DFT results

When the gas-phase dissociative ionization e⁻ + Te(tBu)2 → Te(tBu) + tBu⁺ + 2 e⁻ is calculated with r²SCAN-D4//ωB97X-D3(BJ) (remark: not checked against measurements), the thermodynamic threshold energy at 0 K is 8.43 eV.

We ran PBE0-D3(BJ)//ωB97X-D3(BJ) on the dissociative attachment of a free electron to VI$_{3}$ (gas phase, products VI$_{2}$⁻ and I) (remark: not checked against measurements) and found that its thermodynamic threshold energy at 0 K is 0.01 eV.